Computed values

Compound; Symmetry; Functional; Result
monoclinic PdAs2F8; C2/m, No. 12; r2SCAN+rVV10; "second-order elastic constant C11 41.2 GPa; second-order elastic constant C12 25.4 GPa; second-order elastic constant C13 7.4 GPa; second-order elastic constant C22 136 GPa; second-order elastic constant C23 3.5 GPa; second-order elastic constant C33 24.2 GPa"
tetragonal TiRh5Ga4; P4/mmm, No. 123; DFT-r2SCAN; "second-order elastic constant C11 340 GPa; second-order elastic constant C12 125 GPa; second-order elastic constant C13 166 GPa; second-order elastic constant C33 304 GPa; second-order elastic constant C44 85.5 GPa; second-order elastic constant C66 79.0 GPa"
monoclinic MnAs4; C2/m, No. 12; DFT-r2SCAN; "second-order elastic constant C11 89.9 GPa; second-order elastic constant C12 28.8 GPa; second-order elastic constant C13 13.3 GPa; second-order elastic constant C22 80.8 GPa; second-order elastic constant C23 30.4 GPa; second-order elastic constant C33 81.1 GPa"
cubic Rb2KInF6; -; DFT-r2SCAN; "second-order elastic constant C11 87.2 GPa; second-order elastic constant C12 14.1 GPa; second-order elastic constant C44 6.4 GPa"